Calculated properties

Q: What does SCAN give for AlBN2 (space group No. 187) (remark: doubtful: it includes the strain energy of another functional's geometry)?
A: The excess enthalpy over a mechanical mixture of P-6m2 BN and P-6m2 AlN is 704.8 meV atom⁻¹.

Task: estimate the r2SCAN+rVV10 result for AlB5N6 (space group No. 189) (remark: doubtful: the cell and its end members may not have kept one structure).
Answer: excess enthalpy over a mechanical mixture of P-6m2 BN and P-6m2 AlN 163.2 meV atom⁻¹